Y₂IrZn intermetallic (space group P4/mmm, #123) was studied in HSE06, where its theoretical VBM–CBM gap equals 0.0 eV.
Within r2SCAN+D3(BJ), C₉H₁₀As₂ (space group P2₁, #4) is found to have a V/N of 11 A^3/atom.
beta-TeO2 (space group Pbca) (-3% biaxial strain in the (001) plane) was studied in AK13, where its CBM effective mass equals 0.63 m_e.
AlB₃N₃P (space group Imm2, #44) was studied in rev-vdW-DF2, where its theoretical VBM–CBM gap equals 0.0 eV.
Cd₄SeTe₃ (space group P3m1, #156) (fixed Cd₄STe₃ cell) was studied in SevenNet-0 (machine-learned potential), where its B0 equals 40 GPa.
YScGaN3 (space group Imm2) was studied in PBEsol, where its theoretical VBM–CBM gap equals 0.9 eV.
Cu2ZnSiSSe3 (space group P1) was studied in r2SCAN, where its CBM effective mass equals 0.16 m_e.
N₂O (space group Pnma, #62) (at 2 gigapascals) was studied in PET-OMAD-S+D3(BJ) (machine-learned potential), where its V/N equals 13 A^3/atom.